Calculated properties

With HSE06 hybrid DFT, we obtain for a V_O–H complex near the m-HfO₂(001)/a-SiO₂ interface (0.6 Å into the a-SiO₂ from interface 1) (remark: one site in one model) a net spin magnetic moment in charge state +1 of 0.00 μB, a nearest-neighbor distance of the H atom, to Si, charge state +1 of 1.514 Å and an intrinsic atomic orbital (IAO) partial charge of H in charge state +1 of -0.24 e. With r2SCAN meta-GGA, we obtain for an O atom (bonded to 3 Ga and 1 Zn; 3.76 Å from the defect) at interstitial H (charge -1; as H on metal; nearest metals Zn at 1.8 Å, In at 1.9 Å, Ga at 2.9 Å, Zn at 2.9 Å and In at 3.1 Å) in amorphous In-Ga-Zn oxide (In:Ga:Zn = 1:4:1) (remark: such values missed their lab check; a learned potential made the glass; usually not the lowest form at this charge) a C_Q(¹⁷O) of 2.40 MHz and a quadrupolar asymmetry parameter ηQ of 0.84. Calculations on the gas-phase protolysis Ru(Me-amd)2(CO)2 + (CH3)2NNH2 → Ru(CH3N(CH3)NH)(Me-amd)(CO)2 + HMe-amd (HMe-amd: N,N'-dimethylacetamidine, Me-amd: N,N'-dimethylacetamidinate) with PW6B95-D3(BJ)//ωB97X-D3(BJ) (remark: the same calculation in ωB97M-V missed its lab check on activation energies; the saddle lies below the separated products) yield an enthalpy of activation at 298 K (singlet pathway, from separated reactants) of -21.5 kJ mol⁻¹. Calculations on H_Sb in gallium(III) antimonide (zero net charge, vacancy-interstitial-type complex with hydrogen off-center, concentration 1x10^20 cm^-3) with r2SCAN + T-matrix and Boltzmann transport (remark: this method missed its lab check; rough, as an atom is too loosely held to be harmonic) yield a lattice thermal conductivity κL at room temperature for a boundary mean free path of 20 nm of 2.62 W/(m·K), a lattice thermal conductivity κL at room temperature for a boundary mean free path of 100 nm of 4.00 W/(m·K) and a lattice thermal conductivity κL at room temperature for a boundary mean free path of 1000 nm of 5.78 W/(m·K). With r2SCAN+rVV10//rev-vdW-DF2, we obtain for a cyclopentadienylrhodium (RhCp) adlayer on Rh(100) (1.16 nm² surface supercell) (remark: not checked against measurements; at best metastable in rev-vdW-DF2; lies above a mixture of thinner and denser layers in rev-vdW-DF2) an adsorbate formation energy averaged over the layer, 4.3 nm⁻², with chemical potentials set by Rh(s), CH₄(g) and H₂(g) of 5.56 eV. With DD-PBE0 on HSE06 geometries, we obtain for N on O's site next to a vacancy of O in cubic Y2O3 (Ia-3) (charge 0, spin 1/2, about C1 symmetry, nucleus: O with 4 Y at 2.22 to 2.35 Å, 2.22 Å from the atom with the most spin) a ¹⁷O Fermi contact term of -13.1 MHz, an electron–nuclear dipolar coupling constant T for ¹⁷O (A∥ = A_iso + 2T) of -3.17 MHz, a nuclear quadrupole coupling constant of ¹⁷O of 0.80 MHz and a spin-up minus spin-down electron count in the atom's Voronoi cell of 0.053 electrons. With HSE06 ΔSCF on r2SCAN geometries, we obtain for S_O–Lu_Hf in m-hafnium(IV) oxide (charge +1, on the O site with 3 Hf at 2.04 to 2.14 Å, atom: Lu with 6 O at 2.09 to 2.28 Å and 1 S at 2.69 Å, part of the defect) (remark: such values missed their lab check, which had only other elements) a Lu 4d core-level shift with respect to Lu_Hf in the -1 charge state of 0.90 eV. With r2SCAN meta-GGA, we obtain for carbon on the phosphorus sublattice at the Ga-core 30° Shockley partial dislocation in gallium monophosphide (F4̄3m) (Burgers vector 1/6⟨112⟩, line along ⟨110⟩, glide plane (111), core structure: glide set, with its core atoms paired along the line, one defect per 15.4 Å of line) (remark: this method missed its lab check in Si; includes the potential of a charged line, which depends on the cell) a defect–dislocation binding energy at EF = EV + 0.42 eV, positive for attraction of 0.88 eV and a defect–dislocation binding energy at EF = EV + 1.47 eV, positive for attraction of 0.09 eV. Calculations on the aqueous cleavage of the Si-O bond of Si(OH)3-OSi(CH3)3 (a cluster model of a silylated oxide or low-k film) by HF2⁻ (3 further explicit waters, etchant at 1 mol/L, associative path) with r2SCAN-D4/SMD//B3LYP-D4 (remark: this method missed its lab check; the change with temperature is unreliable) yield a log₁₀(k_TST/s⁻¹) per bond (80 °C, [etchant] = 1 M) of -1.4. With HSE06 on r2SCAN geometries, we obtain for an O atom (bonded to 2 In and 2 Zn; 3.21 Å from the defect) at interstitial H (charge +1; as a hydroxyl; nearest metals Zn at 2.5 Å, Zn at 2.5 Å, In at 2.6 Å, Zn at 2.9 Å and Zn at 2.9 Å) in amorphous In-Zn oxide (In:Zn = 1:1) (remark: such values missed their lab check; a learned potential made the glass) a C_Q(¹⁷O) of 2.69 MHz. Calculations on P diffusion along the coincidence interface of Mo(110) with Ti-terminated TiN(111) (matched at 14:13 surface cells, rotated by 0.8°, TiN strained by 0.2% and -2.7%) with DFT (PBEsol) (remark: the same calculation in r2SCAN missed its lab check; an idealized interface) yield an activation energy for diffusion along [1̄11] (including any defect formation energy) of 3.55 eV, an activation energy for diffusion along [11̄2] (including any defect formation energy) of 3.55 eV, a minimum activation energy over directions, referenced to bulk diffusion of -0.36 eV and a ΔQ + E_seg for the direction of lowest activation energy, with ΔQ = Qgb − Q_bulk of -1.13 eV. With r2SCAN meta-GGA, we obtain for an O atom (neighbours In at 2.01 Å (which has 5 O), In at 2.02 Å (6 O), In at 2.08 Å (6 O); 2.73 Å from the defect) at interstitial H (charge -1; as H on metal; nearest metals In at 1.9 Å, In at 1.9 Å, In at 3.1 Å, In at 3.3 Å and Zn at 3.4 Å) in In-Zn-O in the amorphous phase (In:Zn at. ratio 5:1) (remark: not checked against measurements; a learned potential made the glass; usually not the lowest form at this charge; without the cell's charged background, about 0.2 eV higher per unit of positive charge; with the core hole its sign may differ) an initial-state ΔBE(O 1s) vs. the O mean in the defect-free film of -0.83 eV and an initial-state chemical shift of the O 1s XPS binding energy from the same atom's defect-free value of -0.41 eV.